DFT results

Crystal, Space group, System, Functional, Remark, Result
tetragonal Ni2CrS4, #121, -, rVV10, -, V/N 19 Å³/atom
orthorhombic titanium orthosilicate, #20, -, WC, doubtful, directional harmonic mean hole mass ⟨1/mh*⟩⁻¹ 1.619 m₀
orthorhombic BiAuOSe, #67, in the YAuOSe lattice, rMS-RPBEl, -, calculated energy band gap 0.0 eV
SnSiO4, Cmmm, -, DD-r²SCANH, -, calculated smallest direct gap 5.360 eV
monoclinic CdAlSiN3, #4, -, WC, -, calculated energy band gap 2.0 eV
Cd4Be2STe5, P3m1, -, r2SCAN, -, enthalpy of formation -0.4 eV per atom
rhombohedral MgCd2WO6, #146, -, OFR2, -, V/N 12 Å³/atom
rhombohedral ordered Cd0.5Mg0.5S0.75Se0.25, #160, -, r2SCAN, -, static dielectric constant 8
monoclinic ordered Sn0.4Ge0.6S0.4Te0.6, #8, uniaxially strained by +1% along [100], r2SCAN, -, softest optical mode frequency at q = 0 (negative if unstable) 35.61 cm-1
tetragonal HfTaV2Ge2, #99, -, PBEsol, -, V/N 15 Å³/atom
tetragonal TiCu2Al, #99, -, MACE-MPA-0 (machine-learned potential), -, softest optical mode frequency at q = 0 (negative if unstable) 153.6 cm-1
Lu2Co2Al, Immm, -, PBEsol, -, θD from elastic constants 273.9 K
tetragonal CoMn8, #139, -, PBEsol, not the ground state; doubtful, softest optical mode frequency at q = 0 (negative if unstable) 125.0 cm-1
tetragonal Ru2NiPdP2, #115, -, LAK, doubtful, density of states within about 0.4 eV of the Fermi energy 0.500 states/eV per atom
monoclinic RbTaOBr4, #5, -, r²SCAN+D3(BJ), -, ⟨dNN⟩ for Br 2.548 angstrom
ZnN6, C2, +3% uniaxial strain along [100], r2SCAN, -, V/N 14 Å³/atom